{"compound": "U2PS", "space_group": "C2/c", "method": "r²SCAN", "cell volume per atom [Å³/atom]": 22.4}
{"compound": "Cs2HfTe3", "space_group": "C2/m", "system": "spin polarization neglected", "method": "PBE", "E_f [eV atom⁻¹]": -1.00}
{"compound": "(SBrF2)(AsF6)", "space_group": "P21", "method": "r2SCAN+D4", "cell volume per atom [Å³/atom]": 15.6}
{"compound": "Ca3Rh4Si4", "space_group": "I-43m", "method": "r²SCAN", "mass per unit volume [g/cm³]": 5.27, "E_hull (compound itself excluded from the hull) [meV atom⁻¹]": 6, "E_coh per atom [eV atom⁻¹]": 5.20, "density of states at the Fermi level [per eV per atom]": 0.36}
{"compound": "Ag3O4", "space_group": "Fm-3m", "method": "r²SCAN", "remark": "the magnetic order is undecided", "net spin moment [Bohr magnetons per atom]": 0.00}
{"compound": "ThB12", "space_group": "Fm-3m", "method": "PBE", "cell volume per atom [Å³/atom]": 8.4}
{"compound": "K3CuO2", "space_group": "P4_2/mnm", "method": "PBE", "mass per unit volume [g/cm³]": 2.67, "E_hull (compound itself excluded from the hull) [meV atom⁻¹]": 7, "E_coh per atom [eV atom⁻¹]": 3.12}
{"compound": "PdCd4", "space_group": "Im-3m", "method": "r²SCAN", "computed energy gap [eV]": 0.00}
{"compound": "Pb4MgTiNb2O12", "space_group": "Pmm2", "method": "HSE06", "computed min. direct gap [eV]": 3.65}
{"compound": "MgCrB4", "space_group": "P6/mmm", "system": "spin polarization neglected", "method": "r²SCAN", "mass per unit volume [g/cm³]": 3.92, "E_coh per atom [eV atom⁻¹]": 5.20, "density of states at the Fermi level [per eV per atom]": 0.30}
{"compound": "Cr3Ir4O14", "space_group": "Pnnm", "method": "r2SCAN+U", "cell volume per atom [Å³/atom]": 10.3}
{"compound": "RbAgHfTe3", "space_group": "P2_1/m", "method": "PBE", "mass per unit volume [g/cm³]": 6.23, "E_hull (compound itself excluded from the hull) [meV atom⁻¹]": -34, "E_coh per atom [eV atom⁻¹]": 3.60}